First-principles data

infinite-layer CuSrO2, (100) in-plane biaxial strain of -1.2% by MACE-MPA-0 (machine-learned potential) -> elastic strain energy 2.431 meV atom⁻¹, mean biaxial stress (tension positive) -2.444 GPa
Mn4Co2SnSi (P-4m2) by r²SCAN -> N(E) within ~0.2 eV of EF 0.898 states/eV per atom, spin polarization around the Fermi energy -37.30 %, maximum spin magnetic moment on a single atom 3.096 Bohr magnetons